Simulation summary

Within r2SCAN+rVV10, Bi₂LiNbNi₂ in I-42d is found to have a volume of 18.4 Å³ per atom.